First-principles data

When a neutral N interstitial in ScInAlN3 (P3m1) (24-atom cell, from the pure elements) is calculated with DFT (PBE), the formation energy is 3.43 eV.
When a neutral missing Si atom (VSi) in SnGe$_6$Si (P3m1, trigonal) (32-atom simulation cell, with respect to the elemental phases) is calculated with optB86b-vdW (remark: doubtful: it includes the strain energy of another functional's geometry), the formation energy is 0.04 eV.
When neutral F in an interstitial position (F$_\text{i}$) in GeSi$_5$N$_8$ (Pm, monoclinic) (28-atom simulation cell, with respect to the elemental phases) is calculated with SevenNet-0 (machine-learned potential), the formation energy is -0.66 eV.
When a neutral Si antisite on the Pt site (SiPt) (next to 6 Si and 4 Ti) in TiPtSi$_2$ (Pm, monoclinic) (32-atom simulation cell, with respect to the elemental phases) is calculated with r2SCAN meta-GGA (remark: doubtful: it includes the strain energy of another functional's geometry), the formation energy is 2.36 eV.
We ran PBE+D3(BJ) on a neutral missing S atom (VS) (site 1 of 5) in W$_4$S$_5$Se$_3$ (P3m1, trigonal) (36-atom simulation cell, with respect to the elemental phases) and found that its formation energy is 3.58 eV.
When a neutral missing S atom (VS) (3-fold site) in antimony trisulfide (R$\bar{3}$m, rhombohedral) (sulfur-rich, 35 atoms/cell) is calculated with MACE-MPA-0 (machine-learned potential) (remark: doubtful: it includes the strain energy of another functional's geometry), the formation energy is 0.96 eV.
We ran DFT (PBEsol) on a neutral missing O atom (VO) (site 2 of 3) in ZrTi$_3$O$_8$ (Cmmm, orthorhombic) (24-atom simulation cell, with respect to the elemental phases) and found that its formation energy is 4.71 eV.
We ran DFT (PBEsol) on a neutral Ga vacancy (next to 4 Sb) in In2Ga2AsSb3 (P1) (32-atom cell, from the pure elements) and found that its formation energy is 2.02 eV.